crystal & case & functional & remark & initial-state Zn 1s core-level binding energy shift relative to the Zn average in the defect-free film [eV] & Zn 1s binding energy shift without final-state effects, relative to the same atom in the absence of the defect [eV] \\
\hline
a-InGaZnO$_4$ (low density, 5.53 g/cc) & Zn atom (bonded to 4 O; to 5 O without the defect; 2.25 Å from the defect) at an O vacancy (charge 0; the missing O was bonded to 1 Ga and 3 Zn; nearest metals Zn at 1.7 Å, Ga at 1.8 Å, Zn at 2.2 Å, Zn at 3.3 Å and Zn at 3.5 Å) & r2SCAN & not checked against measurements; a learned potential made the glass; with the core hole its sign may differ & 0.49 & 0.35 \\
amorphous In-Ga-Zn oxide (In:Ga:Zn = 1:1:2) & Zn atom (bonded to 4 O; 3.64 Å from the defect) at an O vacancy holding one H (charge +1; as H on metal; the missing O was bonded to 3 In and 1 Zn; nearest metals Zn at 1.9 Å, In at 2.2 Å, In at 2.3 Å, In at 2.7 Å and Zn at 3.6 Å) & r2SCAN & not checked against measurements; a learned potential made the glass; includes a lasting rearrangement of the glass; without the cell's charged background, about 0.2 eV higher per unit of positive charge; with the core hole its sign may differ & 0.88 & 0.09 \\
a-Ga-Zn-O (cation ratio Ga:Zn = 1:1) & Zn atom (bonded to 3 O and 1 H; to 4 O without the defect; 1.71 Å from the defect) at an O vacancy holding one H (charge +1; as H on metal; the missing O was bonded to 2 Ga and 2 Zn; nearest metals Zn at 1.8 Å, Zn at 2.0 Å, Ga at 2.5 Å, Zn at 3.0 Å and Ga at 3.0 Å) & r2SCAN & not checked against measurements; a learned potential made the glass; without the cell's charged background, about 0.2 eV higher per unit of positive charge; with the core hole its sign may differ & -0.08 & 0.46 \\
a-In-Zn-O (cation ratio In:Zn = 1:3) & Zn atom (neighbours O at 1.97, 1.99, 2.00 and 2.05 Å; nearest metal Zn at 2.96 Å; 3.71 Å from the defect) at an O vacancy (charge +2; the missing O was bonded to 3 In and 1 Zn; nearest metals Zn at 1.7 Å, In at 2.6 Å, In at 2.7 Å, In at 2.8 Å and Zn at 3.2 Å) & r2SCAN & not checked against measurements; a learned potential made the glass; includes a lasting rearrangement of the glass; without the cell's charged background, about 0.2 eV higher per unit of positive charge; with the core hole its sign may differ & 0.19 & 0.33 \\
amorphous In-Ga-Zn oxide (In:Ga:Zn = 1:3:6) & Zn atom (bonded to 4 O; 3.60 Å from the defect) at interstitial H (charge -1; as H on metal; nearest metals Zn at 1.6 Å, Zn at 1.6 Å, In at 2.7 Å, Zn at 3.1 Å and Zn at 3.2 Å) & r2SCAN & not checked against measurements; a learned potential made the glass; usually not the lowest form at this charge; includes a lasting rearrangement of the glass; without the cell's charged background, about 0.2 eV higher per unit of positive charge; with the core hole its sign may differ & -0.43 & -0.57 \\
amorphous In-Ga-Zn oxide (In:Ga:Zn = 1:1:4) & Zn atom (neighbours O at 1.95, 1.96 and 1.99 Å; H at 1.67 Å; nearest metal Zn at 2.79 Å; 1.67 Å from the defect) at interstitial H (charge -1; as H on metal; nearest metals Zn at 1.7 Å, Zn at 1.8 Å, Zn at 2.2 Å, Zn at 2.7 Å and Zn at 2.9 Å) & r2SCAN & not checked against measurements; a learned potential made the glass; usually not the lowest form at this charge; without the cell's charged background, about 0.2 eV higher per unit of positive charge; with the core hole its sign may differ & 0.58 & 0.77 \\
amorphous In-Ga-Zn-O (In:Ga:Zn = 5:1:6) & Zn atom (bonded to 4 O; 3.40 Å from the defect) at an O vacancy holding two H (charge +2; as one H on metal and a hydroxyl; the missing O was bonded to 3 In; nearest metals In at 2.0 Å, In at 2.3 Å, In at 2.6 Å, In at 2.9 Å and In at 3.3 Å) & r2SCAN & not checked against measurements; a learned potential made the glass; without the cell's charged background, about 0.2 eV higher per unit of positive charge; with the core hole its sign may differ & 0.14 & -0.04 \\
a-In-Zn-O (cation ratio In:Zn = 1:2) & Zn atom (neighbours O at 1.96, 2.04, 2.08 and 2.09 Å; H at 1.73 Å; nearest metal Zn at 2.60 Å; 1.73 Å from the defect) at interstitial H (charge -1; as H on metal; nearest metals Zn at 1.7 Å, Zn at 1.7 Å, Zn at 1.8 Å, Zn at 2.8 Å and In at 3.2 Å) & r2SCAN & not checked against measurements; a learned potential made the glass; it may ionize in a larger cell; usually not the lowest form at this charge; without the cell's charged background, about 0.2 eV higher per unit of positive charge; with the core hole its sign may differ & -0.06 & -0.04 \\
amorphous In-Ga-Zn-O (In:Ga:Zn = 4:2:3) & Zn atom (bonded to 3 O; to 4 O without the defect; 3.98 Å from the defect) at interstitial H (charge -1; as H on metal; nearest metals Ga at 1.8 Å, In at 1.8 Å, Zn at 2.5 Å, In at 2.8 Å and Ga at 2.8 Å) & r2SCAN & not checked against measurements; a learned potential made the glass; usually not the lowest form at this charge; without the cell's charged background, about 0.2 eV higher per unit of positive charge; with the core hole its sign may differ & 0.53 & 0.22 \\
amorphous In-Ga-Zn-O (In:Ga:Zn = 1:3:2) & Zn atom (bonded to 4 O; 2.50 Å from the defect) at interstitial H (charge -1; as a hydroxyl; nearest metals Ga at 2.4 Å, Zn at 2.5 Å, Zn at 2.5 Å, Zn at 2.7 Å and Ga at 2.7 Å) & r2SCAN & not checked against measurements; a learned potential made the glass; metals trap two of the electrons, and in HSE06 such forms are almost never as stable as charge +1; includes a lasting rearrangement of the glass; without the cell's charged background, about 0.2 eV higher per unit of positive charge; with the core hole its sign may differ & -0.08 & -0.17 \\